Computed values

* pristine Ir(111), intact adsorbed Ir(acac)3, coverage 0.63 per nm²: r2SCAN on r2SCAN+rVV10 geometries work function of the adsorbate-covered surface 3.81 eV